Simulation summary

rMS-RPBEl gives orthorhombic Pd-Cu compound Pd<sub>3</sub>Cu (space group Pmmm) a density of electronic states g(E) within roughly 0.2 eV on either side of the Fermi level of 1.440 states/eV per atom and a Fermi velocity averaged over the Fermi surface of 2.397 10⁵ m/s. HISS gives Pt6AuBi (space group Fm-3m) a density of electronic states g(E) within roughly 0.2 eV on either side of the Fermi level of 0.536 states/eV per atom. HSE06 gives orthorhombic Pt-Cu-In compound Pt<sub>2</sub>CuIn (space group Pmmm) a density of electronic states g(E) within roughly 0.2 eV on either side of the Fermi level of 0.206 states/eV per atom and a Fermi velocity averaged over the Fermi surface of 11.21 10⁵ m/s. HISS predicts that orthorhombic Ta-V compound Ta<sub>5</sub>V (space group Cmmm) (+2.25% biaxial strain parallel to (010)) has a density of electronic states g(E) within roughly 0.2 eV on either side of the Fermi level of 0.932 states/eV per atom, an E<sub>strained</sub> − E<sub>unstrained</sub> of 14.20 meV/atom and an average in-plane stress (tensile positive) of 4.764 GPa. r²SCAN gives tetragonal Ir-Zn-Al compound Ir<sub>2</sub>ZnAl (space group P4/mmm) a density of electronic states g(E) within roughly 0.2 eV on either side of the Fermi level of 0.198 states/eV per atom, a Drude ħω_p (rms average over x, y and z) of 6.871 eV, an ω<sub>p</sub> (basal plane) of 7.077 eV, a Drude plasma energy ħω_p along the c axis of 6.441 eV, a ρ × λ (directional average) of 11.19 10⁻¹⁶ Ω m² and a ρ<sub>0λ</sub> within the basal plane of 10.58 10⁻¹⁶ Ω m². PBEsol+SOC predicts that cubic Si<sub>4</sub>C<sub>3</sub>Ge (space group P-43m) has a density of electronic states g(E) within roughly 0.2 eV on either side of the Fermi level of 0.131 states/eV per atom. rSCAN gives tetragonal V-Au compound VAu<sub>4</sub> (space group I4/mmm) (-3% biaxial strain parallel to (001)) a density of electronic states g(E) within roughly 0.2 eV on either side of the Fermi level of 0.580 states/eV per atom. rev-vdW-DF2 predicts that tetragonal Ag<sub>3</sub>GeS<sub>4</sub> (space group I-42m) has a density of electronic states g(E) within roughly 0.2 eV on either side of the Fermi level of 0.731 states/eV per atom. HSE06 predicts that rhombohedral silver copper chloride AgCuCl<sub>6</sub> (space group R-3) (remark: doubtful: a missing or small moment may come from starting with too little spin, or none) has a density of electronic states g(E) within roughly 0.2 eV on either side of the Fermi level of 0.327 states/eV per atom. BEEF-vdW predicts that orthorhombic titanium gold boride TiAuB (space group Cmcm) has a density of electronic states g(E) within roughly 0.2 eV on either side of the Fermi level of 0.413 states/eV per atom. r²SCAN gives tetragonal LaRhAsF (space group P4/nmm) a density of electronic states g(E) within roughly 0.2 eV on either side of the Fermi level of 0.432 states/eV per atom. r2SCAN+SOC gives TiV2Ga3 (space group Cmmm) a density of electronic states g(E) within roughly 0.2 eV on either side of the Fermi level of 0.482 states/eV per atom.